Simulation summary

freestanding Hf$_{0.5}$Zr$_{0.5}$O$_{2}$ membrane with (101) faces and 3 cation layers, derived from the tetragonal P42/nmc polymorph, pristine surface, alternating planes of hafnium and zirconium, indexed using lattice parameters 3.6, 3.6 and 5.2 Å by LDA on r2SCAN+rVV10 geometries (remark: not checked against measurements; it may have no barrier to the lower form; only metastable) -> surface energy γ (mean of both faces) 1.44 J/m2, total energy relative to the bulk m-phase (P21/c) 758.7 meV per cation, vacuum-level difference ΔE$_{vac}$ between the two sides (absolute value) 0.03 eV
reaction CH* → C* + H* on Al-terminated γ-TiAl(110) by rev-vdW-DF2 -> C-H separation at the saddle point for the dissociating bond 1.67 Å, imaginary frequency of the transition state (magnitude, rigid slab) 1091 cm^-1, net charge on the adsorbate at the saddle point (Bader partitioning) -2.43 e, change in forward activation energy on including zero-point energy -0.14 eV
CoGa$_{3}$ (P4$_{2}$/mnm), crystal structure from r2SCAN by HSE06 + Boltzmann transport with a constant mean free path (remark: not checked against measurements) -> three-axis-averaged transverse orbital Δρ/ρ(0) at Bℓ = 100 T nm (ℓ the mean free path) 2.4 %, three-axis-averaged transverse orbital Δρ/ρ(0) at Bℓ = 1000 T nm (ℓ the mean free path) 76 %, longitudinal orbital MR (three-axis average, field × mean free path = 100 T nm) 1.8 %, longitudinal orbital MR (three-axis average, field × mean free path = 1000 T nm) 41 %
wurtzite BeO (P6$_{3}$mc), migration of the Cl interstitial, path: the lowest for long-range travel, charge -1 by GGA-PBEsol (remark: a rival form or path lies close; not checked against measurements) -> ΔV$_{m}$ (> 0 if the migration barrier rises under compression) 1.2 Å3, slope of migration energy vs. tensile biaxial strain in the (001) plane -107 meV/%, minimum strain derivative of the migration barrier over orientations, uniaxial stress along [100] (tensile strain positive) -121 meV/%, maximum strain derivative of the migration barrier over orientations, uniaxial stress along [100] (tensile strain positive) 53 meV/%
gas-phase dissociation Mn(MeCp)⁺ → Mn + MeCp⁺ by ωB97M-V//ωB97X-D3(BJ) (remark: not checked against measurements; unsure, as CCSD(T) disagrees; a ground state's spin is unsure) -> E$_{diss}$ at 0 K 3.57 eV
surface reaction Al(CH$_{3}$)F_ads → Al(CH$_{3}$)_ads + F_ads on single-crystal Mo(110) by harmonic transition-state theory on rev-vdW-DF2 (remark: this method missed its lab check on barriers) -> base-10 logarithm of the forward reaction rate constant in s⁻¹ at 200 °C 8.3, base-10 logarithm of the forward reaction rate constant in s⁻¹ at 300 °C 9.1, base-10 logarithm of the forward reaction rate constant in s⁻¹ at 400 °C 9.7, log10 of the reverse reaction rate per site in s⁻¹ at unit coverages and 300 °C 10.3
gaseous HC3N⁻, doublet, anion of: cyanoacetylene by ωB97X-D3(BJ) -> highest Hirshfeld spin population on one C atom that bears no H 0.30, net Hirshfeld spin population at the N site 0.13
anion dissociation (TaO(OH)$_{2}$⁻ → Ta(OH)$_{2}$⁻ + O, gas phase) by ωB97M-V//ωB97X-D3(BJ) (remark: not checked against measurements) -> E$_{diss}$ at 0 K 8.43 eV
amorphous Ga-Zn oxide (Ga:Zn = 1:5), Zn atom (with a share of the trapped electrons; neighbours O at 1.94 and 2.00 Å; nearest metal Zn at 2.43 Å; 2.22 Å from the defect) at an O vacancy holding one H (charge -1; as H on metal; the missing O was bonded to 4 Zn; nearest metals Zn at 1.7 Å, Zn at 2.1 Å, Zn at 2.2 Å, Zn at 2.7 Å and Ga at 3.1 Å) by r2SCAN ΔSCF (remark: not checked against measurements; a learned potential made the glass; it may ionize in a larger cell; metals trap two of the electrons, and in HSE06 such forms are almost never as stable as charge +1; without the cell's charged background, about 0.2 eV higher per unit of positive charge) -> ΔBE(Zn 2p) relative to the Zn mean in the defect-free film -0.49 eV
N dopant at the O site of amorphous In-Zn-O with cation ratio In:Zn = 5:1, O site, pre-defect bonds 1.86/1.98 Å to Zn and 2.04 Å to In, E$_{F}$ = E$_{C}$, vs. ½N$_{2}$ and ½O$_{2}$ by DD-PBE0 (remark: a learned potential made the glass; not checked against measurements, and a related check on crystals missed; a single hole may be bound too weakly; one site in one model) -> E^f (q = 0) 4.37 eV
an isolated pair of neutral Ru and Ag atoms, lowest electronic state found, classical scattering by the repulsive part of the potential, by centre-of-mass energy by scalar-relativistic LDA (remark: not checked against measurements) -> diffusion cross section at 100 eV 4.81 Å², diffusion cross section at 300 eV 3.12 Å², diffusion cross section at 1000 eV 1.82 Å², diffusion cross section at 3000 eV 1.00 Å²
C (Fd-3m), Te$_\text{C}$, q = +2, without phonon-carrier scattering by PBEsol (partly with r2SCAN force constants) + T-matrix and Boltzmann transport (remark: the same calculation in r2SCAN missed its lab check on dopants that give free carriers; from a small supercell, whose images affect the defect strongly) -> κ$_{lat}$(300 K) at a defect concentration of 1×10¹⁷ cm⁻³ 2280 W m-1 K-1, phononic thermal conductivity at room temperature with 1 × 10¹⁸ defects per cubic centimeter 2100 W m-1 K-1, lattice thermal conductivity at room temperature for a defect concentration of 1 × 10¹⁹ cm⁻³ 1420 W m-1 K-1, lattice contribution to the thermal conductivity at room temperature with 1 × 10²⁰ defects per cm³ 462 W m-1 K-1
bare W(110), ordered monolayer of the phosphonic acid C11H25O4P (R-PO(OH)2 → RPO3H* + ½ H2, R = 11-hydroxyundecyl), 4.04 molecules per nm², 2 per cell by rev-vdW-DF2 (remark: this kind of calculation missed its lab check) -> molecular layer thickness, taken as the vertical distance from the uncoated surface's top atom to the layer's top atom, H not counted 14.2 Å
face-centered cubic Rh, diffusion of Rh-site Au via Rh vacancies, path: the lowest for long-range travel by RPBE (remark: the same calculation in PBEsol missed its lab check) -> lowest eigenvalue of the saddle-point elastic dipole tensor relative to the orientation-averaged ground state (positive for lattice expansion) -1.0 eV, intermediate principal value of the saddle-point elastic dipole tensor relative to the orientation-averaged ground state (positive = expansive) 2.4 eV, largest principal value of the saddle-point elastic dipole tensor relative to the orientationally averaged ground-state dipole tensor (positive for lattice expansion) 12.6 eV
rock salt HgTe, crystal structure from r2SCAN by PBEsol + Boltzmann transport with a constant mean free path (remark: not checked against measurements; without dispersion, so weakly bound layers or chains may lie too far apart; the lattice has imaginary phonons at 295 K in one or more functionals) -> three-axis-averaged transverse orbital Δρ/ρ(0) at Bℓ = 100 T nm (ℓ the mean free path) 1.1 %, three-axis-averaged transverse orbital Δρ/ρ(0) at Bℓ = 1000 T nm (ℓ the mean free path) 44 %, longitudinal orbital MR (three-axis average, field × mean free path = 100 T nm) 0.37 %, longitudinal orbital MR (three-axis average, field × mean free path = 1000 T nm) 6.3 %
bare (0001) surface of α-Al$_{2}$O$_{3}$, Si atom (bonded to 2 H and 2 N, and to O of the surface) of intact adsorbed SiH2(NHtBu)2, coverage 0.73 × 10¹⁴ cm⁻² by PBEsol ΔSCF on r2SCAN+rVV10 geometries (remark: not checked against measurements; partly dissociated, with a bond stretched by over 18%; a bond of the surface opens) -> core-level Si 2p3/2 binding-energy shift (relative to Si bonded to 2 H and 2 N in gaseous SiH2(NHtBu)2) 0.32 eV